According to r²SCAN+rVV10, Mg<sub>3</sub>CdO<sub>2</sub>S<sub>2</sub> (C2, #5) (remark: doubtful) has a hole conductivity effective mass (directional harmonic mean) of 3.245 mₑ. At the B3LYP level, Cs<sub>2</sub>Pb<sub>2</sub>I<sub>5</sub>Br (Amm2, #38) shows a computed band gap of 2.60 eV. According to r²SCAN, MgPd2Ga (Cmcm) has a dimensionless electron–phonon coupling λ<sub>el</sub>-ph of 0.486 and a conduction-electron mean free path at room temperature of 9.261 nm. At the SevenNet-l3i5 (machine-learned potential) level, CaLa2HfO6 (R3) shows a volume of 15.2 A^3/atom. According to HSEsol, Sr2ZnPAs (Cmc21) has an average electron effective mass of 0.18 mₑ. According to v2-sregTM, Pd<sub>2</sub>NiSn (Fm-3m, #225) has a computed band gap of 0.00 eV. According to HSE06, CaCu<sub>2</sub>SiAs (I4mm, #107) (remark: without LO-TO splitting) has a top zone-centre optical mode of 380 cm^-1. According to HSE06, LaAlSeS (Pm, #6) ((001) biaxial strain, ε = -0.8%) (remark: without LO-TO splitting) has a top zone-centre optical mode of 332 cm^-1. According to PBEsol, LaY<sub>3</sub>Sb<sub>2</sub>Se<sub>2</sub> (Pm, #6) ((100) biaxial strain, ε = -1%) (remark: without LO-TO splitting) has a top zone-centre optical mode of 196 cm^-1. At the r²SCAN level, MgTi<sub>5</sub> (P-6m2, #187) shows a volume of 18.0 A^3/atom. At the OFR2 level, Ti2W5 (R-3m) shows a N(E) within ~0.2 eV of E<sub>F</sub> of 0.824 states/eV per atom. At the HSE06 level, CaAg<sub>3</sub>Zn<sub>2</sub> (P6/mmm, #191) (remark: doubtful: it includes the strain energy of another functional's geometry) shows an E<sub>form</sub> of -0.18 eV per atom.